Calculated properties

## trigonal Se (P3221)
GGA-PBE results
K_0: 10 GPa
lab value: bulk modulus 8.3 GPa (298 K)

## ordered Sn0.125Ge0.125Si0.75 (R3m, no. 160)
GGA-PBE results
K_0: 75 GPa

## Al3As2BP2 (Pmm2, no. 25)
GFN1-xTB (tight binding) results
K_0: 84 GPa

## BaS2Sn (R-3m, no. 166), on the lattice of PbSnS2
GGA-PBEsol results
K_0: 88 GPa

## ordered Sc0.5In0.5N (P3m1, no. 156)
GGA-PBE results
K_0: 125 GPa

## MgZnSi2O6 (R3)
SevenNet-l3i5 (machine-learned potential) results
K_0: 186 GPa

## Bi4IO4Sb (C2/m, no. 12)
SevenNet-0 (machine-learned potential) results
K_0: 33 GPa

## SSeSi (P3m1, no. 156)
PBE+D3(BJ) results
K_0: 45 GPa

## Cu4Pb2Zr3 (P-62m, no. 189)
SevenNet-0 (machine-learned potential) results
K_0: 92 GPa

## ordered InTe0.5Se0.5 (R3m, no. 160)
PET-OMAD-S+D3(BJ) (machine-learned potential) results
K_0: 33 GPa

## Fe5CoSe6 (P-3m1)
PET-OMat-S (machine-learned potential) results
K_0: 91 GPa

## AuCl6Cu5 (R3, no. 146)
GFN1-xTB (tight binding) results
K_0: 56 GPa

## ordered BaZr0.5Ti0.5O3 (P4/mmm, no. 123)
GGA-PBE results
K_0: 155 GPa

## BiSe3 (P4/mmm)
PBE+D3(BJ) results
K_0: 65 GPa

## AgCoCu3 (I4mm, no. 107)
PET-OMat-S (machine-learned potential) results
K_0: 135 GPa

## AgNi (P4/mmm, no. 123)
GGA-PBE results
K_0: 132 GPa